First-principles data

According to r²SCAN, a Ga atom (bonded to 4 O; 3.86 Å from the defect) at interstitial H (charge -1; as a hydroxyl; nearest metals Ga at 2.5 Å, Ga at 2.6 Å, Zn at 2.6 Å, Ga at 2.8 Å and Zn at 2.9 Å) in a-InGaZnO4 model prepared by cooling at 270 K/ps (remark: such values missed their lab check; a learned potential made the glass; it may ionize in a larger cell; metals trap two of the electrons, and in HSE06 such forms are almost never as stable as charge +1) has a C_Q(⁷¹Ga) of 18.2 MHz and an electric-field-gradient (EFG) asymmetry η of 0.25.